Calculated properties

| compound | symmetry | case | functional | remark | result |
|---|---|---|---|---|---|
| low-cristobalite SiO2 (101) facet terminated by single silanols at 4.9/nm² | - | O atom (in Cl2HHfO2; bonded to H, O and Hf) of the adsorbed product of the step O-HfCl3* + H2O2 → O-HfCl2(OOH)* + HCl (earlier: HfCl4 binds at O-H and loses Cl as HCl), 0.61 nm⁻² coverage | r2SCAN ΔSCF on r2SCAN+rVV10 geometries | not checked against measurements; the product may have lower forms; less sure, as electrons probably drifted into a level that the hole pulls down | O 1s binding energy shift relative to the O atom bonded to H and O in gas-phase H2O2 0.03 eV; final-state (screening) part of the O 1s shift (relative to O bonded to H and O in gaseous H2O2) -1.90 eV |
| InGaZnO4 | P2/m | Pt on Ga's site, Ga and Zn ordered in rows, charge +2, spin 1/2, about C1 symmetry, nucleus: Ga with 5 O at 1.85 to 2.17 Å, 3.42 Å from the atom with the most spin | hybrid DFT (HSE06) | the isotropic part lacks core polarization | ⁶⁹Ga isotropic hyperfine coupling 17.7 MHz; axial hyperfine coupling constant b of ⁶⁹Ga (with A∥ = a + 2b) 5.84 MHz |
| elementary step SiFI* → SiI* + F* on the Ni-terminated (100) surface of δ-Ni2Si (axes b < a < c) | - | - | r2SCAN+rVV10//rev-vdW-DF2 | the same calculation in rev-vdW-DF2 missed its lab check; an adsorbate has partly split | E_a from the adsorbed reactant 1.39 eV |
| single substitutional O impurity in the surface plane of Ir(111) | - | O does not stay on-site when relaxed | rev-vdW-DF2 | this method missed its lab check on pure metals | formation energy of substitutional O on the Ir site relative to H2O(g) − H2(g) and Ir(s) 1.90 eV; solute segregation energy (zero at the corresponding site 4.4 Å deep, negative where this site is more stable) -2.28 eV |
| amorphous form of Ga2O3 | - | O atom (neighbours Ga at 1.92 Å (which has 5 O), Ga at 1.96 Å (3 O), Ga at 2.03 Å (5 O), Ga at 2.10 Å (5 O); 3.53 Å from the defect) at an O vacancy (charge 0; the missing O was bonded to 3 Ga; nearest metals Ga at 1.2 Å, Ga at 1.9 Å, Ga at 2.5 Å, Ga at 3.3 Å and Ga at 3.4 Å) | DFT (r2SCAN) | not checked against measurements; a learned potential made the glass; includes a lasting rearrangement of the glass; with the core hole its sign may differ | O 1s XPS binding energy shift (initial-state approximation) referenced to the mean of all O sites in the defect-free film 0.12 eV; defect-induced initial-state shift in the O 1s binding energy of the same atom 0.64 eV |
| ruthenium (0001) bearing a complete H adlayer in the fcc positions | - | C atom (in C2H7N, which has no bond to the surface; bonded to 3 H and N; one of 2 alike) of reacted Sn(NMe2)4 (split into C6H18N3Sn (on Ru) and C2H7N (with H from the slab, with no bond to the surface)), 0.99 nm⁻² coverage | r2SCAN ΔSCF on r2SCAN+rVV10 geometries | not checked against measurements; other products may be lower | C 1s initial-state CLS (vs. C bonded to 3 H and N in gas-phase TDMASn, adsorbate-free surface work function added) 0.96 eV |
| bare amorphous HfO2 surface | - | etch step *OH + *OH → *O + H2O(g) (H2O forming from OH and a neighbouring OH; once the site has reacted with 2 HCl), periodic surface cell, 1.19 nm² in area | transition-state theory on rev-vdW-DF2//r2SCAN+rVV10 | not checked against measurements; one patch of a glass that a learned potential made; the initial surface may have a lower form; the products lie above the transition state | log10 of the rate coefficient for barrier crossing in s⁻¹ at 25 °C -5.4; log10 of the rate coefficient for barrier crossing in s⁻¹ at 250 °C 2.5; log10 of the rate coefficient for barrier crossing in s⁻¹ at 600 °C 6.8 |
| (0001) face of beta-Si3N4 bearing 6.0 NH2 and 6.0 NH species per square nanometre | - | Cl atom (in Cl2Si; bonded to Si; accepting 2 H bonds from N; one of 2 alike) of the adsorbed product of the step N-H* + N-SiCl3* → (N)2SiCl2* + HCl (earlier: SiCl4 binds at N-H and loses Cl as HCl), 0.67 nm⁻² coverage | HSE06 ΔSCF on r2SCAN+rVV10 geometries | not checked against measurements; the product may have lower forms | Cl 2p3/2 BE shift (reference: Cl attached to Si in SiCl4 vapor) -3.17 eV |
| α-Al2O3 (0001) (hydroxylated, bridging OH: 15.3 nm⁻²) | - | surface O atom (bonded to 2 Al, and to Al of the adsorbate; accepting an H bond from O; level with the adsorbate-free surface's top heavy atom; one of 2 alike) beside the adsorbed product of the step O-H* + O-AlEt2* → (O)2AlEt* + C2H6 (earlier: AlEt3 monomer binds at O-H and loses Et as C2H6), 0.73 nm⁻² coverage | r2SCAN ΔSCF on r2SCAN+rVV10 geometries | its lab check passed, but had no case like this; the product may have lower forms | E_B(O 1s) (adsorbate-free surface E_vac = 0, calibrated to one experimental line) 533.91 eV; O 1s relative binding energy (substrate line set to zero) -0.33 eV; O 1s XPS shift due to initial-state effects, measured from the substrate's own peak -0.64 eV; final-state relaxation term in BE(O 1s) − BE(substrate O 1s) 0.31 eV |
| Ga(CH3)3* on clean AlN(10-10) | - | coverage 1.08 × 10¹⁴ cm⁻², molecular state | r2SCAN+rVV10 | partly dissociated, with a bond stretched by over 18%; at best metastable, as a reacted form is lower in r2SCAN+rVV10 | closest bonding distance of adsorbate C to surface Al 2.06 Å; closest bonding distance of adsorbate Ga to surface N 1.98 Å; largest change in Ga-C bond length on adsorption 0.418 Å |
| interstitial hydrogen in amorphous indium gallium zinc oxide (In:Ga:Zn = 2:1:2) | - | defect charge -1, H bridging two In at 1.83 and 2.03 Å, H to nearest O 2.48 Å | DFT (r2SCAN) | a learned potential made the glass; this method's wavenumbers just missed their lab check | largest harmonic wavenumber of the hydrogen vibrations 1427 cm^-1; QTAIM charge of H -0.43 e |
| amorphous gallium zinc oxide with an atomic Ga:Zn ratio of 1:1 | - | Zn atom (bonded to 4 O; 2.42 Å from the defect) at an O vacancy holding one H (charge -1; as H on metal; the missing O was bonded to 1 Ga and 3 Zn; nearest metals Ga at 1.5 Å, Zn at 1.7 Å, Zn at 1.8 Å, Zn at 2.0 Å and Ga at 3.3 Å) | DFT (r2SCAN) | such values missed their lab check; a learned potential made the glass; metals trap two of the electrons, and in HSE06 such forms are almost never as stable as charge +1 | ⁶⁷Zn quadrupole coupling C_Q (eQV_zz/h) 20.2 MHz; quadrupolar asymmetry 0.71 |
| S substituting for Ir at the Σ3 (112)[1-10] symmetric tilt grain boundary in IrAl with the CsCl structure | - | solute concentration at the boundary of 1 atom/0.88 nm² | DFT-PBEsol | not checked against measurements | ΔE_seg for the lowest-energy segregation site, bulk IrAl substitutional reference (negative = attractive) -1.23 eV |
| diamond cubic Si | Fd-3m | B on Si's site next to interstitial Cr, charge +1, spin 2, about Cs symmetry, nucleus: Si with 4 Si at 2.35 to 2.45 Å and 1 Cr at 2.50 Å, 2.5 Å from the atom with the most spin | DD-PBE0 on HSE06 geometries | - | ∫(ρ↑ − ρ↓) dV over the atom's Voronoi cell 0.081 electrons |
| gaseous Ti(MeCp)Br3 | - | name: tribromo(methylcyclopentadienyl)titanium | binary-encounter-Bethe (BEB) theory on Hartree-Fock orbitals with an ωB97M-V threshold | not checked against measurements; Hartree-Fock's electronic state may differ from DFT's | k_iz (Maxwellian, T_e = 2 eV) 8.3e-16 m³/s; k_iz (Maxwellian, T_e = 3 eV) 6.5e-15 m³/s; k_iz (Maxwellian, T_e = 5 eV) 4.1e-14 m³/s; k_iz (Maxwellian, T_e = 10 eV) 2e-13 m³/s |
| 3C-CSi | #216 | interstitial Cu (Cu(i)), N_defect = 1e20 cm^-3, charge state +1, free-carrier scattering omitted | HSE06 (partly with r2SCAN force constants) + T-matrix and Boltzmann transport | the same calculation in r2SCAN missed its lab check on dopants that give free carriers; the defect's scattering is probably a little low | average phonon-defect scattering rate at 2 THz due to force-constant changes only 0.087 ns⁻¹; average phonon-defect scattering rate at 3 THz due to force-constant changes only 0.50 ns⁻¹; average phonon-defect scattering rate at 4 THz due to force-constant changes only 1.9 ns⁻¹; average phonon-defect scattering rate at 6 THz due to force-constant changes only 13 ns⁻¹; average phonon-defect scattering rate at 8 THz due to force-constant changes only 56 ns⁻¹; average phonon-defect scattering rate at 12 THz due to force-constant changes only 90 ns⁻¹ |